DFT results

Calculations on Pb31WSe32 [Fmm2, orthorhombic] with r²SCAN+rVV10 yield a mean atomic volume of 28.7 A^3/atom.

Calculations on Ti3CN2 [P-3m1, trigonal] with DFT (r2SCAN) yield a mean atomic volume of 9.7 A^3/atom.

Calculations on CdGeTeO6 [P312, trigonal] with r²SCAN+rVV10 yield a mean atomic volume of 11.8 A^3/atom.

Calculations on CuIn3As2Se2 [Cmm2] with r²SCAN+rVV10 yield a mean atomic volume of 26.3 A^3/atom.

Calculations on Ti8N5 [C2/m, monoclinic] with DFT (r2SCAN) yield a mean atomic volume of 11.6 A^3/atom.

With r²SCAN+rVV10, we obtain for Tm3N2 [P-3m1] a mean atomic volume of 16.8 A^3/atom.

Calculations on Na4ZrS4 [P42/nmc] with r²SCAN+rVV10 yield a mean atomic volume of 23.9 A^3/atom.

Calculations on CoAlSi [P2_1/m, monoclinic] with DFT (r2SCAN) yield a mean atomic volume of 13.4 A^3/atom.